HSE06 gives the (100) surface of NaBaAgSnSe4 in I-4 (14.8 Å film) an ionization potential of 6.03 eV.
PBEsol+DMFT predicts that the (10-10) surface of MgRh3In2 in P-3m1 (3.9-Å-thick slab) has a largest lasting moment of a d shell in the paramagnet of 0.250 μB, a largest instantaneous moment of a d shell of 1.128 μB and a mass enhancement of the quasiparticles of 1.366.
r2SCAN predicts that CdSn3Te4 in Pm-3m has a shear modulus (Hill average) of 27.62 GPa, a Young's modulus (Hill average) of 69.22 GPa, an energy of mixing from SnTe and CdTe in the Fm-3m structure of -3.857 meV/atom, a Poisson's ratio (Hill average) of 0.253, a longitudinal speed of sound in a polycrystal of 3.575 km/s and a transverse speed of sound in a polycrystal of 2.055 km/s.
HISS gives the (010) surface of TiGeN2O in Cc (9.0 Å film) an electron affinity of 2.73 eV.
HSE06 predicts that the (100) surface of In2BPAs2 in Imm2 (7.6-Å-thick slab) has an electron affinity of 4.23 eV.
EV93 gives a neutral vacant Mg site (site 5 of 7) in Mg14GaSn in Amm2 (32 atoms/cell) a density of states within about 0.4 eV of the Fermi level of 0.386 states/eV per atom.
r2SCAN+rVV10 gives a sheet of SbSe2 in R-3m (4 layers) (remark: doubtful: the result may have an error that comes from the set-up or the analysis) a work function of 5.46 eV.
rev-vdW-DF2 predicts that Ga3InSe2S2 in Cm has a volume of 24.6 Å³/atom.
r2SCAN+D4 gives Cd2OSe in I-42d a formation energy of -0.93 eV/atom.
PBEsol predicts that the (311) surface of Cu3Au-type Pt3Sn (4.8-Å-thick slab) has a surface energy of 1.64 J/m2.
rMS-RPBEl gives the (111) surface of RhIn2 in Fm-3m (14.5 Å film) a surface energy of 0.82 J/m2.
r2SCAN predicts that the (001) surface of TiNiSi-type LaPdSn (4.0-Å-thick slab) has a surface energy of 1.09 J/m2.